Computed values

Compound & System & Method & Remark & Rise of the HfCl4 (at 514.3 fs) [Å] & Rise of the HfCl4 (at 625.3 fs) [Å] & Rise of the HfCl4 (at 737.8 fs) [Å] \\
\hline
initially bare amorphous HfO2, then modified (added HCl: 7.5 per nm²) & recoil ejection of HfCl4 from the surface, kick along the outward normal to the group HfCl4 as a whole with ligands that it shared with its neighbours, which has 2 Hf-Cl and 2 Cl-Hf bonds to the surface and whose Hf lies 2.09 Å below the highest atom, 1.19 nm² cell at 0 K, one trajectory after a recoil of 4.046 eV & r2SCAN molecular dynamics & may be off, as the trajectory didn't conserve energy well; a learned potential made the glass & 3.50 & 4.00 & 4.51 \\